First-principles data

Co2CrO5 (Cmcm) / PBE+U / net spin moment: 0.25 μ_B/atom
LaGe2 (I4/mmm) / GGA-PBEsol / electronic DOS in a window of about ±0.2 eV centered on the Fermi energy: 0.514 states/eV per atom / average Fermi velocity: 6.148 10⁵ m/s / Drude plasma energy ħω_p averaged over directions: 4.996 eV / free-carrier plasma energy in the ab plane: 4.770 eV / free-carrier plasma energy in the c direction: 5.419 eV / orientationally averaged ρλ figure of merit: 14.88 10⁻¹⁶ Ω m²
ordered PbGe0.5Si2.5 (Cmm2), on the lattice of Sn2GeSi5 / GGA-PBEsol / electronic DOS in a window of about ±0.2 eV centered on the Fermi energy: 0.058 states/eV per atom
TiSiO4 (Cmmm), +1.6% biaxial strain in the (010) plane / HSE06 / calculated min. direct gap: 2.597 eV
BiSb3S2Te4 (Cm), -0.8% uniaxial strain along [100] / PBE+D3(BJ) / E(ε) − E(0): 0.206 meV/atom / uniaxial stress σ (positive in tension): -0.270 GPa
ordered Sc0.75Al0.25N (P-43m), +0.75% uniaxial strain along [110] / SevenNet-0+D3(BJ) (machine-learned potential) / lowest zone-center optical phonon frequency (negative if imaginary): 211.4 cm⁻¹
ZrTi3O8 (Cm), at 5 GPa / GFN1-xTB (tight binding) (remark: doubtful) / hole effective mass (harmonic mean over directions): 3.267 mₑ
Ga (Cmce) / PET-OMat-S (machine-learned potential) / lowest zone-center optical phonon frequency (negative if imaginary): 63.19 cm⁻¹